Formula & Space group & Method & Result \\
\hline
Ru₂Sr₆LiO₁₂ & C2/m & DFT (r2SCAN) & Sr 4d partial density of states at the Fermi level per eV per Sr atom 0.037; Ru 4d partial density of states at the Fermi level per eV per Ru atom 0.75; O 2p partial density of states at the Fermi level per eV per O atom 0.37 \\
NbHf₂C₃ & P3̄m1 & DFT (r2SCAN) & unscreened Drude plasma energy 4.79 eV; lowest of the three principal unscreened plasma energies 4.66 eV; lowest bulk plasmon energy 21.93 eV; fraction of incident sunlight absorbed by an opaque specimen 52 %; visible transmittance T_vis at a film thickness of 10 nm 40 %; spectral extent of optical hyperbolicity 0.00 eV \\